Calculated properties

intermetallic MgFe3Cu2Al4 (P4/mmm) was studied in rev-vdW-DF2, where its mean atomic volume equals 12.6 Å³ per atom.